DFT results

InGaO$_3$ (R3c, No. 161), ε$_{biax}$ = +1.5% in the (0001) plane
functional: GGA-PBEsol
lattice constant a: 5.346 Å
lattice constant c: 13.63 Å
density: 6.866 g/cm³
mean distance to the nearest neighbour: 1.994 Å
shortest distance from O to its first shell of neighbours: 1.959 Å
longest distance from O to its first shell of neighbours: 2.263 Å

L11 NiCu
functional: GGA-PBEsol
volume: 11 Å³ per atom

lithium chromium titanate (LiCrTiO$_4$) (Imma, No. 74)
functional: r²SCAN
net moment: 0.0 μB per atom

V2SiN2S2 (P-6m2), -2.4% biaxial strain in the (0001) plane, other dimensions held
functional: MACE-MPA-0 (machine-learned potential)
energy relative to the unstrained cell: 19.19 meV/atom
mean in-plane stress, positive in tension: -11.92 GPa

B2 MgLa
functional: optB88-vdW
density of states within about 0.2 eV of the Fermi level: 0.989 states/eV per atom
mean Fermi velocity: 3.772 10⁵ m/s
shear modulus (Hill average): 21.40 GPa
transverse speed of sound in a polycrystal: 2.201 km/s
elastic Debye temperature: 232.3 K

PbSn$_3$O$_4$ (Cm, No. 8), P = 0.5 GPa
functional: rev-vdW-DF2
volume: 18 Å³ per atom

CoPtSn4 (P4/mmm)
functional: MACE-MPA-0 (machine-learned potential)
shear modulus (Hill average): 30.26 GPa
Young's modulus (Hill average): 81.39 GPa
elastic constant C11: 123.1 GPa
elastic constant C12: 73.26 GPa
elastic constant C13: 60.81 GPa
elastic constant C33: 150.9 GPa

Sn$_6$SiO$_8$ (P6$_3$mc, No. 186)
functional: HSE06
theoretical smallest direct gap: 2.425 eV

ScGaSi$_2$O$_7$ (C2, No. 5)
functional: mBJ
mean electron mass: 2.40 electron masses

Ta6AuPd (Pm-3)
functional: WC
density of states within about 0.2 eV of the Fermi level: 1.199 states/eV per atom

CdI2-type magnesium iodide, ε$_{biax}$ = -0.8% in the (0001) plane
functional: optB88-vdW
remark: without LO-TO splitting
top optical phonon: 268 cm⁻¹

Ca$_2$MoFeSi$_2$ (P$\bar{4}$m2, No. 115)
functional: GGA-PBE
remark: doubtful: it includes the strain energy of another functional's geometry
energy of formation: -0.3 eV per atom